Simulation summary

HSE06 predicts that a defect pair of an yttrium substitutional on lanthanum and an yttrium substitutional on lanthanum in A-La₂O₃ (charge -1, spin 1/2, about C1 symmetry, nucleus: La with 7 O at 2.35 to 2.89 Å, with the most spin) (remark: the defect's images may have set the spin's place; the isotropic part lacks core polarization) has an isotropic ¹³⁹La hyperfine coupling a of -6.49 MHz and an axial ¹³⁹La hyperfine coupling b (A∥ = a + 2b) of 5.93 MHz.